r²SCAN gives an O atom (bonded to 2 Ga and 1 Zn at 1.86 to 1.95 Å) (the higher in coupling of 2 such) in a-Ga-Zn-O (cation ratio Ga:Zn = 2:1) (quenched sample no. 5, free of defects) (remark: such values missed their lab check; a learned potential made the glass) a NQCC C_Q for ¹⁷O of 5.87 MHz and an EFG tensor asymmetry of 0.42. r²SCAN gives an O atom (bonded to 1 In, 1 Ga and 1 Zn at 1.81 to 2.13 Å) in amorphous phase of In-Ga-Zn-O with 1:2:1 cation stoichiometry (quenched sample no. 6, free of defects) (remark: such values missed their lab check; a learned potential made the glass) a NQCC C_Q for ¹⁷O of 3.79 MHz and an EFG tensor asymmetry of 0.45. r²SCAN gives an O atom (bonded to 3 In and 1 Zn; 2.86 Å from the defect) at interstitial H (charge +1; as a hydroxyl; nearest metals Zn at 2.5 Å, In at 2.6 Å, In at 2.6 Å, In at 2.7 Å and In at 3.1 Å) in a-In-Zn-O (cation ratio In:Zn = 1:1) (remark: such values missed their lab check; a learned potential made the glass; includes a lasting rearrangement of the glass) a NQCC C_Q for ¹⁷O of -2.97 MHz and an EFG tensor asymmetry of 0.08. HSE06 on r2SCAN geometries predicts that an O atom (bonded to 4 In at 2.09 to 2.34 Å) in In2O3 in the amorphous state (quenched sample no. 7, free of defects) (remark: such values missed their lab check; a learned potential made the glass) has a NQCC C_Q for ¹⁷O of -2.24 MHz. r²SCAN predicts that an O atom (bonded to 3 Ga at 1.89 to 1.92 Å) (the higher in coupling of 2 such) in Ga2O3 in the amorphous state (quenched sample no. 8, free of defects) (remark: such values missed their lab check; a learned potential made the glass) has a NQCC C_Q for ¹⁷O of 6.12 MHz and an EFG tensor asymmetry of 0.10. r²SCAN predicts that an O atom (bonded to 4 In at 2.09 to 2.29 Å) in amorphous In-Ga oxide (In:Ga = 2:1) (defect-free, quenched sample 7) (remark: such values missed their lab check; a learned potential made the glass) has a NQCC C_Q for ¹⁷O of 2.82 MHz and an EFG tensor asymmetry of 0.88. r²SCAN gives an O atom (bonded to 3 Ga; 3.01 Å from the defect) at interstitial H (charge -1; as a hydroxyl; nearest metals Ga at 2.6 Å, In at 2.7 Å, Ga at 2.8 Å, Ga at 2.9 Å and Ga at 3.2 Å) in a-In-Ga-O (cation ratio In:Ga = 1:5) (remark: such values missed their lab check; a learned potential made the glass; metals trap two of the electrons, and in HSE06 such forms are almost never as stable as charge +1; includes a lasting rearrangement of the glass) a NQCC C_Q for ¹⁷O of 5.74 MHz and an EFG tensor asymmetry of 0.22. HSE06 on r2SCAN geometries predicts that an O atom (neighbours Zn at 1.86 Å (which has 3 O), In at 2.07 Å (4 O), In at 2.11 Å (5 O); 2.5 Å from the defect) at an O vacancy holding one H (charge +1; as H on metal; the missing O was bonded to 3 In and 1 Ga; nearest metals Ga at 1.7 Å, In at 2.4 Å, In at 2.4 Å, In at 2.8 Å and Zn at 3.5 Å) in amorphous phase of In-Ga-Zn-O with 5:1:6 cation stoichiometry (remark: such values missed their lab check; a learned potential made the glass) has a NQCC C_Q for ¹⁷O of 4.51 MHz and an EFG tensor asymmetry of 0.15. LAK on r2SCAN geometries gives an O atom (bonded to 4 Zn; 3.41 Å from the defect) at an O vacancy (charge +2; the missing O was bonded to 1 Ga and 2 Zn; nearest metals Zn at 1.7 Å, Ga at 2.6 Å, Zn at 3.1 Å, Zn at 3.2 Å and Ga at 3.3 Å) in amorphous Ga-Zn oxide (Ga:Zn = 1:2) (remark: such values missed their lab check; a learned potential made the glass) a NQCC C_Q for ¹⁷O of -2.26 MHz. r²SCAN gives an O atom (bonded to 1 In, 1 Ga and 1 Zn at 1.84 to 2.19 Å) in amorphous phase of In-Ga-Zn-O with 2:3:1 cation stoichiometry (quenched sample no. 8, free of defects) (remark: such values missed their lab check; a learned potential made the glass) a NQCC C_Q for ¹⁷O of 4.00 MHz and an EFG tensor asymmetry of 0.63. LAK on r2SCAN geometries gives an O atom (bonded to 1 In and 3 Zn; 3.59 Å from the defect) at an O vacancy (charge +2; the missing O was bonded to 1 In and 3 Zn; nearest metals Zn at 1.8 Å, In at 2.5 Å, Zn at 2.5 Å, Zn at 2.6 Å and In at 3.3 Å) in amorphous In-Zn oxide (In:Zn = 1:2) (remark: such values missed their lab check; a learned potential made the glass; includes a lasting rearrangement of the glass) a NQCC C_Q for ¹⁷O of 1.78 MHz. HSE06 on r2SCAN geometries predicts that an O atom (bonded to 2 In and 2 Zn; 3.90 Å from the defect) at interstitial H (charge -1; as H on metal; nearest metals In at 1.8 Å, Zn at 2.0 Å, Ga at 2.7 Å, In at 2.8 Å and Zn at 2.9 Å) in amorphous phase of In-Ga-Zn-O with 3:1:2 cation stoichiometry (remark: such values missed their lab check; a learned potential made the glass; usually not the lowest form at this charge; includes a lasting rearrangement of the glass) has a NQCC C_Q for ¹⁷O of -4.04 MHz. r²SCAN gives an O atom (bonded to 1 In, 1 Ga and 1 Zn; to 3 In, 1 Ga and 1 Zn without the defect; 3.83 Å from the defect) at an O vacancy with one H 2.3 Å away (charge -1; as H on metal; the missing O was bonded to 3 In and 1 Ga; the metals nearest to the vacant site are In at 1.9 Å, In at 1.9 Å, Ga at 2.1 Å, In at 2.6 Å and Ga at 3.6 Å) in InGaZnO4 in the amorphous state (remark: such values missed their lab check; a learned potential made the glass; it may ionize in a larger cell; metals trap two of the electrons, and in HSE06 such forms are almost never as stable as charge +1) a NQCC C_Q for ¹⁷O of 3.06 MHz and an EFG tensor asymmetry of 0.29. LAK on r2SCAN geometries predicts that an O atom (bonded to 2 Ga and 1 Zn; 2.93 Å from the defect) at an O vacancy holding one H (charge +1; as H on metal; the missing O was bonded to 1 In, 1 Ga and 2 Zn; nearest metals Ga at 1.8 Å, Zn at 2.2 Å, In at 2.5 Å, Zn at 2.9 Å and Ga at 3.2 Å) in amorphous In-Ga-Zn oxide (In:Ga:Zn = 1:1:2) (remark: such values missed their lab check; a learned potential made the glass) has a NQCC C_Q for ¹⁷O of 4.82 MHz. r²SCAN predicts that an O atom (bonded to 3 Ga at 1.87 to 2.07 Å) in amorphous In-Ga oxide (In:Ga = 1:2) (defect-free, quenched sample 4) (remark: such values missed their lab check; a learned potential made the glass) has a NQCC C_Q for ¹⁷O of 3.59 MHz and an EFG tensor asymmetry of 0.77. HSE06 on r2SCAN geometries predicts that an O atom (bonded to 2 Ga and 1 Zn; 3.79 Å from the defect) at interstitial H (charge -1; as a hydroxyl; nearest metals Ga at 2.4 Å, Ga at 2.5 Å, Zn at 2.8 Å, Ga at 2.9 Å and Ga at 3.0 Å) in a-Ga-Zn-O (cation ratio Ga:Zn = 5:1) (remark: such values missed their lab check; a learned potential made the glass; metals trap two of the electrons; includes a lasting rearrangement of the glass) has a NQCC C_Q for ¹⁷O of 6.04 MHz.